{"formula": "W", "sg": "#229", "case": "constant hydrostatic P = −2 GPa, tension ∥ [111], other σij relaxed, σ and ε referenced to the state under P alone", "xc": "r2SCAN", "spacing of the W-W neighbours stretched most by the load at 0% strain in tension [Å]": 2.748, "spacing of the W-W neighbours stretched most by the load at 1% strain in tension [Å]": 2.776, "spacing of the W-W neighbours stretched most by the load at 2.5% strain in tension [Å]": 2.817, "spacing of the W-W neighbours stretched most by the load at 5% strain in tension [Å]": 2.886, "spacing of the W-W neighbours stretched most by the load at 7.5% strain in tension [Å]": 2.954, "spacing of the W-W neighbours stretched most by the load at 10% strain in tension [Å]": 3.023}